DFT results

Sc2GaAlO6 (R3), +3% biaxial strain in the (0001) plane / MS2 / hole conductivity effective mass (directional harmonic mean): 1.058 mₑ